Computed values

Compound & Space group & System & Method & Remark & Result \\
\hline
isolated slab with 8 metal-atom layers built from bulk P21/c Hf0.5Zr0.5O2 in the (-101) orientation & - & alternating Hf and Zr planes, 4 H2O adsorbed per 35 Å² cell on each surface & LDA on r²SCAN+rVV10 geometries & not checked against measurements & relative energy (references: bulk monoclinic P21/c and free H2O, 0 K) -318.9 meV per cation \\
amorphous Si3N4 with 4.3 NH2 and 4.3 NH per nm² & - & reaction [C5H7O2]* + Mo(CO)6 → [C5H7O2]Mo(CO)5* + CO at a full inhibitor layer of acetylacetone (enol) (bound by Hacac + NH2* → C5H7O2* + NH3; 3.4 per nm²), less one molecule per cell,, 1.16 nm² cell, gas at 10 Pa & transition-state theory on r²SCAN+rVV10 & not checked against measurements; an unconfirmed saddle; its edge-sharing tetrahedra may be unusually reactive; one patch of a glass that a learned potential made; the slab has a lower form; with estimated vibrations & activation energy for reaction out of the adsorbed state from the Arrhenius equation at 250 °C 1.22 eV; log10 of the pre-exponential factor for the reaction from the adsorbed state in s⁻¹ at 250 °C 12.5; log10 of the surface reaction rate constant relative to the adsorbed state, k in s⁻¹, T = 250 °C 0.8; log10 of the rate constant of the reverse reaction in s⁻¹ at 250 °C 6.0; log10 of the probability of reaction per gas-surface collision at 250 °C -10.5 \\
gas-phase protolysis Pt(CH3)2(cod) + CH3OH → Pt(CH3O)(CH3)(cod) + CH4 & - & cod: 1,5-cyclooctadiene & ωB97M-V//ωB97X-D3(BJ) & this method missed its lab check on transition metals' reaction enthalpies & ΔrH(298 K) -26.5 kJ mol⁻¹; Gibbs free energy change for the reaction at 100 °C and 1 bar -14.5 kJ mol⁻¹; Gibbs free energy change for the reaction at 200 °C and 1 bar -11.1 kJ mol⁻¹; Gibbs free energy change for the reaction at 300 °C and 1 bar -7.6 kJ mol⁻¹; Gibbs free energy change for the reaction at 400 °C and 1 bar -4.0 kJ mol⁻¹ \\
ZnF2(110) slab & - & top Zn atom (originally bonded to 5 F) carrying 1 hfac (the surface has 1 F fewer), in-plane supercell area: 1.65 nm2 & r²SCAN+rVV10 & - & Bader charge of the Zn atom 1.54 e; total ligand charge by Bader partitioning -0.76 e; displacement of the Zn atom away from the surface 0.12 angstrom; shortest zinc–surface bond length 2.01 angstrom; CN of Zn to the surface (remaining bonds, excluding ligands) 5 \\
antipolar Pbca HfO2 (211) slab in vacuum (5 cation layers) & - & orientation given for a 10.0 × 5.2 × 5.0 Å bulk cell, each surface carrying 8 adsorbed H2O per 89 Å² & r²SCAN+rVV10 & not checked against measurements & average bond length d_avg in cation layer 1 from the surface (mean of both sides of the slab) 2.135 angstrom; average bond length d_avg in cation layer 2 from the surface (mean of both sides of the slab) 2.133 angstrom; average bond length d_avg in cation layer 3 from the surface (mean of both sides of the slab) 2.133 angstrom \\
indium zinc oxide (amorphous, 1 In per 1 Zn) & - & In atom (bonded to 5 O at 2.06 to 2.21 Å), defect-free, melt-quenched sample 4 & DFT (r2SCAN) & such values missed their lab check, which had only other elements; a learned potential made the glass & indium-115 quadrupolar coupling C_Q 201 MHz; asymmetry parameter η of the electric field gradient tensor 0.84 \\
clean tungsten (110) surface & - & ordered monolayer of the amine C18H39N (R-NH2 → RNH2*, R = octadecyl), molecular coverage 4.72 nm⁻², 1 per periodic cell & rev-vdW-DF2 & - & number of gauche torsions along the tails, Ng 0 per cell; average number of bonds to the surface 1 per molecule; length of the bond between the molecule's nitrogen atom and the surface tungsten atom 2.33 angstrom \\
monoclinic indium gallium zinc oxide (InGaZnO4) & P2/m & Al_{Ga}-N_{O} pair, Ga and Zn ordered in rows, charge +2, spin 1/2, on the O site with 2 Ga and 2 Zn at a mean 1.99 Å, about Cs symmetry, nucleus: O with 2 Ga at 1.86 to 1.93 Å and 1 Zn at 2.06 Å, 3.09 Å from the atom with the most spin, mean of 2 alike & r²SCAN on HSE06 geometries & - & ¹⁷O quadrupole coupling constant 3.88 MHz; Voronoi spin population of the atom 0.013 electrons \\
CH3C overlayer on tetragonal MoSi2(112) with Si termination & - & periodic surface cell of 1.24 square nanometres & optB88-vdW//rev-vdW-DF2 & not checked against measurements & average formation energy per adsorbate at a coverage of 0.8 nm⁻², relative to gas-phase CH4 and H2 1.35 eV; average formation energy per adsorbate at a coverage of 2.4 nm⁻², relative to gas-phase CH4 and H2 1.30 eV; average formation energy per adsorbate at a coverage of 9.7 nm⁻², relative to gas-phase CH4 and H2 2.29 eV \\
reaction Al(Me-amd)(CH3)2* → Al(Me-amd)(CH3)* + CH3* on Ru(0001) & - & Me-amd: N,N'-dimethylacetamidinate & rev-vdW-DF2 & - & dTS(Al-C), breaking bond 3.22 angstrom; magnitude of the TS imaginary frequency with the slab atoms held fixed 137 1/cm; net atomic Bader charges summed over the adsorbate in the transition state -0.15 e; zero-point energy contribution to the forward activation barrier -0.05 eV \\
amorphous In-Ga-Zn oxide (In:Ga:Zn = 1:1:4) & - & In atom (bonded to 5 O; 3.78 Å from the defect) at an O vacancy (charge 0; the missing O was bonded to 1 In, 1 Ga and 1 Zn; nearest metals In at 1.9 Å, Zn at 2.0 Å, Ga at 2.0 Å, Zn at 3.2 Å and Zn at 3.3 Å) & LAK on r²SCAN geometries & such values missed their lab check, which had only other elements; a learned potential made the glass; it may ionize in a larger cell & indium-115 quadrupolar coupling C_Q 319 MHz \\
formation of SiClOC(CH3)(CHC(CH3)(O))* and Cl* from SiCl2OC(CH3)(CHC(CH3)(O))* on the PtSi(011) surface terminated by Si atoms (axes chosen so that b < a < c) & - & - & optB88-vdW//rev-vdW-DF2 & the same calculation in rev-vdW-DF2 missed its lab check; the barrier may be far too high, as the path may not begin at the reactant's lowest pose & forward activation barrier from the adsorbed reactant 0.46 eV \\
cubic Cu & Fm-3m & atomic hydrogen adsorbed on the (100) surface, H adsorbed at the step and coordinated to 1 Cu at its edge and 2 Cu at its base, on unreconstructed stepped (9 -1 1) with 11.4 Å terraces and steps parallel to [011], one H every 7.6 Å along the step & DFT (PBEsol) & converged only to about 0.04 eV & work-function shift Δφ with respect to the clean surface 0.03 eV \\
aluminum oxide (Al2O3) & - & primary knock-on oxygen atom, corundum phase, site bonded to 4 aluminum atoms, 190-atom box at 0 K, one simulation with 39.1 eV transferred to the atom, knock-on in the [-0.23 1 -0.77 0.51] direction, 55° from head-on with a bonded neighbor, initial line of flight missing the oxygen atom 2.6 Å ahead by 0.7 Å & DFT (r2SCAN) & not checked against measurements & E_stored (relaxed defect configuration) 11.48 eV \\
amorphous In-Ga-Zn-O (In:Ga:Zn = 3:1:1) & - & O atom (bonded to 3 In and 1 Ga; 3.15 Å from the defect) at an O vacancy (charge +2; the missing O was bonded to 2 In and 1 Ga; nearest metals Ga at 1.9 Å, In at 2.2 Å, In at 2.2 Å, In at 3.4 Å and In at 3.8 Å) & LAK on r²SCAN geometries & such values missed their lab check; a learned potential made the glass; includes a lasting rearrangement of the glass & ¹⁷O quadrupolar coupling constant C_Q -3.58 MHz \\
gas-phase dissociative electron attachment e⁻ + tBuCl → tBu⁻ + Cl & - & parent molecule: tert-butyl chloride & PBE0-D3(BJ)//ωB97X-D3(BJ) & not checked against measurements & thermochemical threshold at 0 K 3.71 eV \\
electron-attachment-induced fragmentation of vapor-phase CFCl2I into CFClI⁻ and neutral Cl & - & - & r²SCAN-D4//ωB97X-D3(BJ) & not checked against measurements & thermochemical threshold at 0 K 0.73 eV \\
AlF3(ads) on Ir(111) & - & - & RPBE//rev-vdW-DF2 & the same calculation in rev-vdW-DF2 missed its lab check on binding energies & harmonic free energy of adsorption at 10 Pa and 200 °C 0.76 eV; harmonic free energy of adsorption at 10 Pa and 300 °C 1.00 eV; harmonic free energy of adsorption at 10 Pa and 400 °C 1.25 eV \\
AlN(10-10), with one F on each top Al and one H on each top N, after replacing 1.1 N per nm² by 3 F each & - & 0.93 nm² cell & r²SCAN+rVV10 & a rebuilt layer, which a real surface needn't reach; from a provisional projection & initial-state average ICOHP of the back bonds to N left unbroken, for surface Al that gains 1 added F neighbours -5.63 eV; ⟨ICOHP⟩ of intact Al–N backbonds, after modification, surface Al with 1 added F -5.89 eV \\
wz-Zn0.67Mg0.33O with In and compensating vacancies on 8.33% and 4.17% of the cation lattice sites, respectively & - & 0 GPa, Zn26Mg16In4O48 quasirandom supercell, single configuration & DFT (r2SCAN) & not checked against measurements & piezoelectrically stiffened longitudinal sound velocity along the c axis 5.78 km s⁻¹ \\
alpha-cristobalite SiO2 (101) surface, single silanol coverage 4.9 /nm² & - & reaction Hf-O-H* + HfCl4 → Hf-O-HfCl3* + HCl (next cycle's ligand exchange; following O-H* + HfCl4 → O-HfCl3* + HCl and then O-HfCl3* + H2O → O-HfCl2(OH)* + HCl and then O-HfCl2(OH)* + H2O → O-HfCl(OH)2* + HCl and then O-HfCl(OH)2* + H2O → O-Hf(OH)3* + HCl; the grafted Hf is bonded to one O and one OH of the surface), 1.63 nm² simulation cell & transition-state theory on ωB97M-V//r²SCAN+rVV10 & r2SCAN+rVV10 missed its lab check on barriers; a lower path may exist & log k (base 10, s⁻¹) referenced to the adsorbed state, T = 100 °C -4.1; log k (base 10, s⁻¹) referenced to the adsorbed state, T = 200 °C -0.4; log k (base 10, s⁻¹) referenced to the adsorbed state, T = 300 °C 2.0; log k (base 10, s⁻¹) referenced to the adsorbed state, T = 400 °C 3.7 \\
Si(100)(2×1) with two F atoms per dimer (one on each Si) & - & etch step (*Si)2(*SiF)CF + HF(g) → (*Si)(*SiF)CHF + *SiF (HF breaking the C-Si back bond; C in place of the reacting Si atom), lateral cell size: 1.18 nm² & HSE06-D3(BJ)//r²SCAN+rVV10 & r2SCAN+rVV10 missed its lab check on barriers & activation energy Ea with respect to the adsorbed reactant state 1.88 eV; TS energy relative to isolated reactants 1.57 eV; back-reaction barrier 2.36 eV \\
diamond-cubic Ge & - & Pt_{Ge}, net spin moment: 1 μB for charge -1, 0 μB for charge -2 & HISS & the spin is unsure; such values missed their lab check & energy released on relaxing charge state -1 from the equilibrium geometry of charge state -2 to its own 0.16 eV; Huang–Rhys factor in charge state -1, starting from the geometry of charge state -2 14; ħω_eff, charge state q = -1, along the -1/-2 configuration coordinate 11 meV; energy released on relaxing charge state -2 from the equilibrium geometry of charge state -1 to its own 0.13 eV; Huang–Rhys factor in charge state -2, starting from the geometry of charge state -1 14; ħω_eff, charge state q = -2, along the -1/-2 configuration coordinate 10 meV \\
bare Rh(111) surface & - & surface Rh atom (bonded to 9 Rh, and to Cl and Hf of the adsorbate; 0.1 Å above the adsorbate-free surface's top heavy atom; one of 2 alike) beside intact adsorbed HfCl4, coverage 1.01 × 10¹⁴ cm⁻² & r²SCAN ΔSCF on r²SCAN+rVV10 geometries & its lab check passed, but had no case like this & EB(Rh 3d5/2) (EF = 0, calibrated to one experimental line) 306.95 eV; ΔBE(Rh 3d5/2) vs. the substrate peak -0.27 eV; Rh 3d5/2 initial-state shift vs. the substrate line -0.37 eV; Rh 3d5/2 final-state shift vs. the substrate line 0.10 eV \\
gaseous MoO2Cl2(py) & - & name: dichlorodioxo(pyridine)molybdenum & PBE0-D3(BJ)//ωB97X-D3(BJ) & not checked against measurements & vertical IE 10.01 eV; adiabatic ionization energy (AIE) including structural rearrangement of the cation 9.09 eV; vertical electron affinity (VEA) 1.67 eV; EA_adiab 2.16 eV; vertical photodetachment energy of the anion 2.54 eV \\
indium zinc oxide (amorphous, 1 In per 5 Zn) & - & O atom (bonded to 2 In and 2 Zn; 3.27 Å from the defect) at an O vacancy holding one H (charge +1; as H on metal; the missing O was bonded to 3 In; nearest metals In at 2.1 Å, In at 2.2 Å, In at 2.9 Å, In at 3.5 Å and Zn at 3.6 Å) & HSE06 on r²SCAN geometries & such values missed their lab check; a learned potential made the glass & ¹⁷O quadrupolar coupling constant C_Q 2.25 MHz \\
the aqueous cleavage of the Si-N bond of Si(NHSiH3)2(NH2)-NHSiH3 (a cluster model of silicon nitride) by HF & - & 3 further explicit waters, etchant at 1 mol/L, associative path & r²SCAN-D4/SMD//B3LYP-D4 & this method missed its lab check & G(reactant complex) − G(separated reactants) at 25 °C -5.3 kJ mol⁻¹; relative Gibbs energy of TS1 (Si-F formation, 25 °C, separated reactants taken as zero) 15.5 kJ mol⁻¹; ΔG(INT1, adduct) at 25 °C relative to separated reactants -46.2 kJ mol⁻¹; free energy at 25 °C of the second activated complex (2 hydrogen transfers) relative to the sum of the individual reactant free energies 13.2 kJ mol⁻¹; G_rel of intermediate 2 (adduct, 25 °C, reference: reactants at infinite separation) -14.5 kJ mol⁻¹; Gibbs free energy of TS3 (Si-N bond cleavage) relative to the separated reactants at 25 °C -2.8 kJ mol⁻¹ \\
tetragonal Al-Nb compound Al3Nb & I4/mmm & chemical (antisite) disorder, D022 phase, LRO parameter η = 0.50, with 1 fully ordered and 0 fully disordered, no thermal vibrations, isotropic average & LDA + Kubo-Greenwood on PBEsol geometries & not checked against measurements; unreliable and perhaps mostly an artifact, as the method gives even the perfect crystal a sizable resistivity; the host has few or slow carriers, so it may be off severalfold; a cell changed shape, which a film might not allow & residual (zero-temperature) resistivity 159 μΩ·cm \\
tetragonal tungsten nitride (W2N) & I41/amd & DFT-r2SCAN optimised crystal structure & r²SCAN + Boltzmann transport with a constant mean free path & this method missed its lab check; the lattice has imaginary phonons at 295 K in one or more functionals & low-field Hall coefficient R0 for H ∥ a at T = 295 K -2.19 ×10⁻¹⁰ m³/C; weak-field ordinary Hall constant at 295 K for a c-axis field (positive if hole-like) -1.40 ×10⁻¹⁰ m³/C; low-field ordinary Hall constant at 295 K, averaged over field directions (positive if hole-like) -1.93 ×10⁻¹⁰ m³/C \\
amorphous In-Ga-Zn oxide (In:Ga:Zn = 1:3:6) & - & Zn atom (bonded to 4 O; 3.88 Å from the defect) at an O vacancy holding one H (charge -1; as H on metal; the missing O was bonded to 1 Ga and 3 Zn; nearest metals Zn at 1.4 Å, Zn at 1.4 Å, Zn at 1.6 Å, Zn at 3.4 Å and Zn at 3.4 Å) & LAK on r²SCAN geometries & such values missed their lab check; a learned potential made the glass; metals trap two of the electrons, and in HSE06 such forms are almost never as stable as charge +1 & ⁶⁷Zn NQCC (C_Q) 19.3 MHz \\
Sn substituting for Si at the Σ11 (113)[1-10] symmetric tilt grain boundary in fluorite CoSi2 & - & one solute atom per 0.94 nm² & DFT (r2SCAN) & not checked against measurements; the host has moments that may be an artifact; the fracture surfaces are metastable & ΔW_sep per solute atom (Rice-Wang), solute at the most stable site of either fracture surface, negative for embrittlement -1.42 eV; work of separation with solute minus that without, per area (solute at the most stable site of either fracture surface) -0.24 J m⁻²; E_seg^FS (substitutional in bulk CoSi2 → lowest-energy site on either fracture surface, negative = bound) -2.37 eV \\
m-phase ZrO2 (P21/c) containing zinc at 3.12% and molybdenum at 3.12% of all cations & - & 0 GPa, Zr30ZnMoO64 quasirandom supercell, single configuration & DFT (PBEsol) & not checked against measurements & tr(ε∞)/3 5.45 \\